Computed values

GGA-PBEsol predicts that the (110) surface of Li2AuSn (space group F-43m) (6.8 Å film) has a work function of 4.0 eV.
GGA-PBEsol predicts that a thin (100)-oriented layer of Lu$_2$Pd$_2$In (thickness t ≈ 8 Å (ordered-cell indices), Sc substitution at the outermost Lu sites) has a work function of 3.4 eV.
r²SCAN gives a thin (100)-oriented layer of TaW (about 11 Å thick, with molybdenum in place of the outermost tantalum) a work function of 4.0 eV.
HSE predicts that a (11-20) film of TaN (about 9 Å thick) (remark: doubtful: this k-mesh is coarse for a metal) has a work function of 4.6 eV.
GGA-PBEsol gives the (110) surface of Ta$_2$WRu (space group P4/mmm) (4.5 Å thin film) a work function of 4.5 eV.
r²SCAN gives the (100) surface of LaNiSi (space group I41md) (4.2 Å film) a work function of 2.6 eV.
GGA-PBE predicts that the (001) surface of B20 RuSi (9.3 Å thin film) has a work function of 4.6 eV.
GGA-PBE gives the (100) surface of HfNiSi$_2$ (space group Pmn2$_1$) (3.8 Å thin film) a work function of 4.5 eV.